DFT results

We ran r2SCAN on Ca2NiSn2 (space group No. 59) and found that its elastic stiffness constant C11 is 107 GPa, its elastic stiffness constant C12 is 46.2 GPa, its elastic stiffness constant C13 is 31.0 GPa, its elastic stiffness constant C22 is 88.2 GPa, its elastic stiffness constant C23 is 29.1 GPa and its elastic stiffness constant C33 is 99.4 GPa.
We ran r2SCAN on Sc5RhPd4 (space group No. 123) and found that its elastic stiffness constant C11 is 162 GPa, its elastic stiffness constant C12 is 118 GPa, its elastic stiffness constant C13 is 99.4 GPa, its elastic stiffness constant C33 is 184 GPa, its elastic stiffness constant C44 is 46.7 GPa and its elastic stiffness constant C66 is 45.1 GPa.